DFT results

PBEsol predicts that Np2Te5 (space group P42/nmc) (+0.5% uniaxial strain along [110]) (remark: doubtful: the k-mesh, or the interpolation on it, may be too coarse) has a maximum site-projected spin moment of 3.441 μB.